1. single tungsten atom in place of Si in the top plane of the Si/Ti-terminated C54 TiSi2 (131) surface, axes a < b < c: BEEF-vdW on rescaled rev-vdW-DF2 geometries (remark: the same calculation in rev-vdW-DF2 missed its lab check on pure metals) substitution energy (W taken from solid W, Si returned to solid Si) 2.26 eV, segregation energy (from the like site 4.6 Å deep, negative if this site is favored) 0.24 eV
2. substitutional Sn at the Mo site 2.3 Å below the Mo/Si-terminated (110) surface of tetragonal MoSi2: BEEF-vdW on rescaled rev-vdW-DF2 geometries (remark: the same calculation in rev-vdW-DF2 missed its lab check on pure metals) substitution energy (Sn taken from solid α-Sn, Mo returned to solid Mo) 4.77 eV, segregation energy (from the like site 4.6 Å deep, negative if this site is favored) -0.98 eV
3. K atom occupying an W site in amorphous Ta40W35Si25, mean over sites: r2SCAN meta-GGA (remark: not checked against measurements; a learned potential made the glass; only 2 sites gave a value) substitution energy (against bulk K and bulk W) 5.74 eV
4. substitutional H on a top-layer site of the ferromagnetic Ni(100) surface, H sits at the side of the vacancy, whose formation is included: RPBE on rescaled rev-vdW-DF2 geometries (remark: the same calculation in rev-vdW-DF2 missed its lab check on pure metals) substitution energy (H taken from gaseous ½ H2, Ni returned to ferromagnetic solid Ni) 0.21 eV, segregation energy (from the like site 5.2 Å deep, negative if this site is favored) -1.14 eV
5. Zr_Co defect 0.9 Å beneath the Co/Si-terminated (100) surface of CoSi, Zr relaxes off the site: BEEF-vdW on rescaled rev-vdW-DF2 geometries (remark: the same calculation in rev-vdW-DF2 missed its lab check on pure metals; the clean slab may be magnetic; run without spin, though it may be magnetic; a host atom moved far off its site) substitution energy (Zr taken from solid Zr, Co returned to ferromagnetic solid Co) -0.02 eV
6. TiAl(110) (γ phase, Al termination) with H on one top-plane Al site, indices of the four-atom cell, H sits at the side of the vacancy, whose formation is included: r²SCAN+rVV10 on rescaled rev-vdW-DF2 geometries (remark: the same calculation in rev-vdW-DF2 missed its lab check on pure metals; the slab may have a lower magnetic state) substitution energy (H taken from gaseous ½ H2, Al returned to solid Al) 0.77 eV, segregation energy (from the like site 5.5 Å deep, negative if this site is favored) -1.46 eV
7. Ag atom occupying an Ta site in amorphous Ir45Ta55, mean over sites: r2SCAN meta-GGA (remark: not checked against measurements; a learned potential made the glass; only 2 sites gave a value) substitution energy (against bulk Ag and bulk Ta) 1.74 eV
8. In atom occupying an Ta site in amorphous Ni50Ta50, mean over sites: PBEsol on r²SCAN geometries (remark: not checked against measurements; a learned potential made the glass; only 2 sites gave a value) substitution energy (against bulk In and bulk Ta) 0.41 eV